{"compound": "Y₂Zn₂Te", "space_group": "#187", "method": "PET-OMat-S (machine-learned potential)", "cell volume per atom [Å³/atom]": 25}
{"compound": "V2Al2Zn", "space_group": "P-1", "method": "WC", "calculated bandgap [eV]": 0.0}
{"compound": "In4PAs2Sb", "space_group": "P-42m", "method": "DFT-HSE06", "remark": "doubtful: the gap is so narrow that the bands may be inverted", "harmonic average of the effective mass of holes over crystal directions [m_e]": 0.063}
{"compound": "Sc₄SiSe₃", "space_group": "#139", "system": "-1% uniaxial strain parallel to [100]", "method": "PET-OMAD-S (machine-learned potential)", "remark": "without LO-TO splitting", "highest phonon wavenumber at q = 0 (without LO–TO splitting) [cm^-1]": 366}